With DFT-r2SCAN, we obtain for neutral interstitial C in K2NbRuO6 (potassium niobium ruthenium oxide) (Fm-3m) (30-site supercell, all Δμ = 0 relative to the elemental phases) an E_form of 2.55 eV.

With DFT-PBEsol, we obtain for neutral Ti on the Mo site (site 2 of 4) in a sheet of Mo4S8Se2Ti (supercell size: 30 atoms) (remark: doubtful) a work function of 5.52 eV.

With DFT-r2SCAN, we obtain for Sc3Sn2Si3 (P-62m) an electronic DOS in a window of about ±0.4 eV centered on the Fermi energy of 0.406 states/eV per atom.

With DFT-HSE06, we obtain for the (100) face of Sc2V3O8 (scandium vanadium oxide) (C2/m) (t_film = 9.9 Å) a highest spin moment of any atom of 1.463 μ_B.

With DFT (LDA), we obtain for beta-quartz germania (remark: doubtful) a reciprocal of the direction-averaged inverse hole effective mass of 2.980 m₀.

With DFT-PBEsol, we obtain for N on the O site (next to 1 Ir and 1 W) in NbWIrO9 (niobium tungsten iridium oxide) (P3) (1 in every 27 substituted) (remark: doubtful: the cell isn't fully relaxed) an electronic DOS in a window of about ±0.4 eV centered on the Fermi energy of 0.338 states/eV per atom.

With DFT-r2SCAN, we obtain for Cd4S4TeZn (I-4m2) a calculated maximum gap around the Fermi energy of 0.846 eV and a calculated energy gap between occupied and unoccupied states of 0.846 eV.

With DFT-HSE06, we obtain for the (11-20) surface of IrRhCoNi (R3m) (6.6 Å film) an electronic DOS in a window of about ±0.2 eV centered on the Fermi energy of 0.389 states/eV per atom, a spin polarization near the Fermi level of 12.72 % and a highest spin moment of any atom of 2.270 μ_B.

With DFT-r2SCAN, we obtain for the (10-10) face of K-Sr-Bi compound KSrBi (P63/mmc) (t_film = 5.1 Å) a mean NN distance of 3.408 Å, a film thickness (nucleus to nucleus) of 3.643 Å and a smallest interatomic separation of 3.280 Å.

With DFT (LDA), we obtain for a neutral Al vacancy (next to 8 Al and 4 Cu) in CuAl7 (P1) (32-atom cell) an electronic DOS in a window of about ±0.4 eV centered on the Fermi energy of 0.353 states/eV per atom.

With DFT-PBEsol, we obtain for a neutral Ni vacancy (site 2 of 3) in VNi7 (P-6m2) (24-atom cell) an electronic DOS in a window of about ±0.4 eV centered on the Fermi energy of 1.537 states/eV per atom.

Calculations on the (100) face of Ta-Mo compound TaMo (C2/m) (t_film = 7.9 Å) with PET-MAD-S 1.6 (machine-learned potential) yield an E_surf of 3.15 J/m^2.

Calculations on the (101) surface of TaIr2 (I41/amd) (7.7 Å film) with DFT-HSE06 yield an electronic DOS in a window of about ±0.2 eV centered on the Fermi energy of 0.485 states/eV per atom.

With DFT-r2SCAN, we obtain for Al on the Si site (next to 4 Si) in Ge2Si5Sn (I-42m) (1 in every 25 substituted) an a of 5.649 Å, a c of 11.29 Å, a mean distance between the dopant and its 4 nearest neighbours of 2.428 Å and a relative change in volume per atom of 0.745 %.

Calculations on a neutral O interstitial in plutonium dioxide (Fm-3m) (supercell size: 24 atoms) with DFT-PBEsol yield a largest host-atom relaxation distance of 0.112 Å.

Calculations on Pt2S2SeTe (P3m1) with HSEsol yield an electronic DOS in a window of about ±0.4 eV centered on the Fermi energy of 0.145 states/eV per atom.

With DFT-PBEsol, we obtain for the (11-20) surface of LuCuZnAs2 (P3m1) (4.0 Å film) an ionization potential (IP) of 4.59 eV.

Calculations on the Mn-Fe-Al compound Mn2Fe3Al4 (P-3m1) with PET-OMat-S (machine-learned potential) yield a GH of 38.37 GPa, an E_Hill of 103.4 GPa, a single-crystal elastic constant C11 of 233.5 GPa, a single-crystal elastic constant C12 of 82.20 GPa, a single-crystal elastic constant C13 of 35.34 GPa and a single-crystal elastic constant C33 of 245.4 GPa.

Calculations on SrIn2P2 (strontium indium phosphide) (R-3m) with WC (remark: doubtful: it includes the strain energy of another functional's geometry) yield an E_form of -0.64 eV/atom.

Calculations on CaAlAsO (P63mc) with LAK yield a calculated maximum gap around the Fermi energy of 2.758 eV and a calculated energy gap between occupied and unoccupied states of 2.758 eV.

With HSE06+D3, we obtain for a sheet of Sn4GeSe10 (C2/m) (2 layers) a calculated energy band gap of 1.17 eV.

With DFT-HSE06, we obtain for Sr4CrFeO6 (strontium chromium iron oxide) (C2/m) (remark: not the ground state; doubtful: the run may have ended in a false, metastable or unconverged electronic or spin state) a highest spin moment of any atom of 3.460 μ_B.

Calculations on neutral Si on the Ge site (site 5 of 7) in C4Ge7Si (P3m1) (36-site supercell, all Δμ = 0 relative to the elemental phases) with PET-OMAD-S (machine-learned potential) yield an E_form of -0.51 eV.

Calculations on the (010) face of HfZrW2C4 (hafnium zirconium tungsten carbide) (C2/m) (t_film = 4.7 Å) with DFT-PBEsol yield an electronic DOS in a window of about ±0.2 eV centered on the Fermi energy of 0.496 states/eV per atom.